Simulation summary

| Formula | Symmetry | System | Functional | Result | measured |
|---|---|---|---|---|---|
| BiSc3S6 | P21/m | - | DFT-HSE06 | calculated band gap 2.43 eV | - |
| orthorhombic Mg$_{2}$CdZnS$_{4}$ | Pmn2$_{1}$, no. 31 | - | DFT-r2SCAN | modulus of rigidity (G) 22 GPa; Young's modulus (Y) 60 GPa | - |
| monoclinic Ba$_{5}$Nb$_{2}$O$_{9}$(O$_{2}$) | C2/c, no. 15 | - | DFT-HSE06 | calculated smallest direct band-gap energy E$_{g}$,dir 4.23 eV | - |
| monoclinic Ag$_{16}$Sn$_{7}$OsSe$_{16}$S$_{8}$ | Pm, no. 6 | - | r2SCAN+rVV10 | magnetization M 0.00 μ_B/atom | - |
| tetragonal LaPd$_{4}$Sb$_{2}$ | P4$_{2}$/mnm, no. 136 | - | DFT-r2SCAN | modulus of rigidity (G) 38 GPa; Young's modulus (Y) 103 GPa | - |
| tetragonal La$_{2}$Pd$_{4}$GaGe$_{3}$ | P4mm, no. 99 | - | DFT-r2SCAN | ΔE$_{f}$ -0.88 eV atom⁻¹ | - |
| tetragonal YPd$_{2}$Ga$_{2}$ | P4/nmm, no. 129 | non-spin-polarized | DFT-r2SCAN | ΔE$_{f}$ -0.84 eV atom⁻¹ | - |
| rhombohedral magnesium metastannate | R3c, no. 161 | - | DFT-HSE06 | calculated band gap 4.20 eV | MgSnO3 (phase not stated): optical gap = 3.38 eV (film, direct allowed, spray-deposited from 1:1 Mg:Sn solution, annealed at 500 C, Tauc plot) |